First-principles data

r2SCAN+rVV10 with PBEsol's Born charges and ε∞ run on perovskite LaScO3, (001) film at +2% biaxial strain, space group P21/m, pseudocubic axes a ≤ b, single domain at 0 K and fixed strain (remark: not checked against measurements) finished: effective dielectric constant perpendicular to the film plane over a ±1 MV/cm field range = 28.2, P_ind normal to the film (E = 1 MV/cm) = 2.41 μC/cm2, out-of-plane energy storage density at 1 MV/cm = 1.20 J/cm³
r2SCAN+rVV10 with PBEsol's Born charges and ε∞ run on anatase TiO2 with 2 Al for Ti and 1 O vacancy in 8 formula units, lowest arrangement found, stress-free, space group P-1, the ideal anatase cell's axes a ≤ b, single domain at 0 K and fixed strain (remark: this method missed its lab check; the anatase cell is partly reconstructed; a lower form of the anatase cell exists) finished: large-signal permittivity along b over ±1 MV/cm = 21.2, induced dipole moment per unit volume along b in a 1 MV/cm field = 1.78 μC/cm2, energy-storage density W at E = 1 MV/cm (E ∥ b) = 0.89 J/cm³